Computed values

At the r2SCAN level, MgZnO₂ (Pmc21) with 6.25% of the Zn sites occupied by W (1.3×10²¹ cm⁻³) (ordered alloy, periodic array of neutral dopants, at the undoped r2SCAN lattice, site symmetry 1, no spin-orbit coupling) (remark: not checked against measurements; another form is close in energy, and other methods may prefer it) shows a calculated mean energy of the second-lowest spin-majority W d level within the gap, measured from the valence-band maximum of 2.44 eV, a calculated bottom of the second-lowest majority-spin W d level in the gap (above the valence band edge) of 2.43 eV, a calculated top of the second-lowest majority-spin W d level in the gap (above the valence band edge) of 2.46 eV, an occupation of the second-lowest W d gap level in the majority-spin channel of 100 % and a share on W of the second-lowest majority-spin W d level in the gap of 67 %.